Calculated properties

orthorhombic tridymite (silicon(IV) oxide) (space group No. 20), (110) face, 4.4 Å film by r2SCAN -> electron affinity 2.54 eV; vs experiment: SiO2 (amorphous): electron affinity 0.9 eV (298 K)
(110) ScNaCs2I6 surface (space group No. 225), 8.4 Å film by PBEsol -> electron affinity 3.35 eV
Sb2SeTe2, neutral vacancy on the selenium sublattice (V_Se) in a sheet, 35-atom cell by PBEsol (remark: doubtful) -> electron affinity 4.62 eV
(100) Na5Cl3Br2 surface (space group No. 12), 9.1 Å film by PBEsol -> electron affinity 2.04 eV
WSTe (space group R3m), sheet, 1 layer by r2SCAN+rVV10 (remark: doubtful) -> electron affinity 3.04 eV
r-boron nitride (space group No. 160), 2D sheet, 3 layers by rev-vdW-DF2 (remark: doubtful) -> electron affinity 1.54 eV; vs experiment: BN (cubic, F-43m): electron affinity -0.3 eV
Bi2OS2 (space group P4/nmm), sheet, 1 layer by PBE+D3(BJ) -> electron affinity 4.06 eV
Ga2O3 (gallium sesquioxide), film with its surfaces parallel to the (100) planes, about 12 Å thick by r2SCAN -> electron affinity 4.23 eV
(010) Al4P3As surface (space group No. 8), 7.8 Å film by PBE -> electron affinity 4.34 eV
SnHfSe4 (space group No. 12), 2D sheet, 2 layers by vdW-DF-C09 -> electron affinity 5.33 eV
(100) tetragonal zirconium oxide sulfide surface, 19.9 Å film by LDA -> electron affinity 5.10 eV
(001) TaNSe surface (space group No. 14), 5.6 Å film by PBEsol -> electron affinity 5.34 eV